DFT results

| crystal | space group | system | method | remark | ²⁷Al isotropic hyperfine coupling constant [MHz] | ²⁷Al anisotropic hyperfine constant b (A∥ = a + 2b) [MHz] |
|---|---|---|---|---|---|---|
| w-AlN | - | Si-C pair (Si_Al–C_N), charge +1, spin 1/2, about Cs symmetry, nucleus: Al with 3 N at 1.86 to 1.87 Å and 1 C at 2.11 Å, 2.11 Å from the atom with the most spin | DD-PBE0 on HSE06 geometries | the isotropic part lacks core polarization | 17.8 | 15.7 |
| alpha-Al₂O₃ | R3̄c, #167 | Cr substitutional on Al, charge +1, spin 1, about C1 symmetry, nucleus: Al with 6 O at 1.85 to 1.96 Å, 3.27 Å from the atom with the most spin | DD-PBE0 on HSE06 geometries | the isotropic part lacks core polarization | 4.32 | 0.83 |